Calculated properties

Crystal & System & Method & Remark & Minimum segregation energy over all sites, relative to a substitutional site in bulk Cu (negative if bound) [eV] \\
\hline
Co at the Σ11 (113)[1-10] symmetric tilt grain boundary in fcc Cu & one solute atom per 0.85 nm² & RPBE & the same calculation in r2SCAN missed its lab check & 0.01 \\